Simulation summary

Compound & Space group & System & measured & Theory & Remark & Result \\
\hline
Cs2SiH6 & Fm-3m & -1% uniaxial strain along [001] & - & DFT-HSE06 & doubtful: two programs disagree under PBEsol & hole mass (harmonic mean over directions) 1.937 m_e \\
rhombohedral Au3Bi2KRb2 & R-3m & - & - & SOGGA & - & volume 31.5 Å³ per atom \\
L10 IrTi & - & -0.8% uniaxial strain along [001] & - & WC & - & density of states within about 0.2 eV of the Fermi level 0.990 states/eV per atom; mean Fermi velocity 4.252 10⁵ m/s; uniaxial stress, positive in tension -1.916 GPa \\
monoclinic Cu4SSe3Te4Y4 & Pm & - & - & DFT-PBEsol & without LO-TO splitting & highest zone-center phonon 265 cm⁻¹ \\
monoclinic Br6C6 & P21/c & - & - & rVV10 & - & electron effective mass 0.54 electron masses \\
PbCd4SSe4 & R3m & - & - & DFT-HSE06 & - & theoretical smallest direct gap 1.170 eV \\
orthorhombic BaCaO4Sn & Cmc21 & - & - & r2SCAN0 & - & theoretical smallest direct gap 5.655 eV \\
cubic FeMg4Nb4Ni4Ru3 & P-43m & - & - & DFT-r2SCAN & - & density of states within about 0.4 eV of the Fermi level 0.727 states/eV per atom \\
hexagonal CaINSr & P-6m2 & - & - & PET-OMat-S (machine-learned potential) & - & volume 25.3 Å³ per atom \\
Ba4Pt & Pm-3m & +1.5% biaxial strain in the (001) plane & - & HISS & - & volume 54.2 Å³ per atom \\
magnesium chloride & - & two-dimensional (2D) nanosheet, +0.5% biaxial strain in its plane & - & DFT-HSE06 & without LO-TO splitting & highest zone-center phonon 393 cm⁻¹ \\
rhombohedral silver gallium sulfide & R-3m & +2.25% shear strain between [11-20] and [1-100] & unstrained AgGaS2 (chalcopyrite, I-42d): band gap 2.68 eV & DFT-HSE06 & - & theoretical band gap 1.72 eV \\